compound & symmetry & system & theory & remark & ΔH$_f$ [eV per atom] \\
\hline
HfZrS$_2$Te$_2$ & Cm, no. 8 & - & r2SCAN+D3(BJ) & - & -1.45 \\
RuBiO4 & P21/c & - & HSE06 hybrid DFT & doubtful: it includes the strain energy of another functional's geometry & -0.85 \\
V$_3$Ru & Cmcm, no. 63 & - & HSE06 hybrid DFT & doubtful: it includes the strain energy of another functional's geometry & -0.42 \\
PbGe$_{11}$O$_{16}$ & C222, no. 21 & - & r2SCAN meta-GGA & - & -1.38 \\
TiTa$_4$Mo$_5$ & P4/mmm, no. 123 & - & GGA-PBEsol & - & -0.16 \\
MgMoF$_6$ & C2/m, no. 12 & - & r2SCAN+D3(BJ)-ATM & - & -3.07 \\
Rb$_2$PbSnGeSe$_4$ & Cm, no. 8 & - & r2SCAN meta-GGA & - & -0.80 \\
Pb$_2$Sn$_6$Se$_5$S$_3$ & Cm, no. 8 & - & r2SCAN+rVV10 & - & -0.53 \\
Ti$_6$SnPb & F4$_1$32, no. 210 & - & GGA-PBEsol & - & -0.25 \\
RbLiBr$_2$ & P4/nmm, no. 129 & - & WC & doubtful: it includes the strain energy of another functional's geometry & -1.75 \\
Zr$_2$AgAl$_2$ & P4/mbm, no. 127 & - & HSE06 hybrid DFT & doubtful: it includes the strain energy of another functional's geometry & -0.42 \\
Pd$_5$Te & C2/m, no. 12 & - & optB88-vdW & doubtful: it includes the strain energy of another functional's geometry & -0.13 \\
V$_4$Mo$_4$Cr & I4/mmm, no. 139 & - & r2SCAN meta-GGA & - & -0.07 \\
RaGa$_2$Br$_6$ & R3, no. 146 & freestanding sheet, 1 layer & rev-vdW-DF2 & doubtful: it includes the strain energy of another functional's geometry & -1.39 \\
CoPd$_2$PtSe$_6$ & R$\bar{3}$, no. 148 & - & vdW-DF-C09 & - & -0.20 \\
Bi2GeO5 & Cmc21 & - & r2SCAN meta-GGA & - & -1.56 \\
Ni$_7$Zn$_3$ & C2/m, no. 12 & - & GGA-PBEsol & - & -0.15 \\
Sc$_4$ZrRu$_5$ & P4/mmm, no. 123 & - & MS1 & doubtful: it includes the strain energy of another functional's geometry & -0.58 \\
TaBSe & R$\bar{3}$m, no. 166 & freestanding sheet, 1 layer & DFT-LDA & doubtful: it includes the strain energy of another functional's geometry & -0.82 \\
CaMg$_5$AlGa & C2/c, no. 15 & - & HSE06 hybrid DFT & - & -0.12 \\
YbGa & Pm$\bar{3}$m, no. 221 & - & r2SCAN meta-GGA & doubtful: two programs disagree under PBEsol & -0.65 \\
CuGaAl & P4/nmm, no. 129 & - & SevenNet-0 (machine-learned potential) & - & -0.14 \\
Co2AuCu3Sn6 & P312 & - & rMS-RPBEl & doubtful: it includes the strain energy of another functional's geometry & -0.08 \\
post-perovskite calcium iridate & - & - & GGA-PBEsol & - & -1.79 \\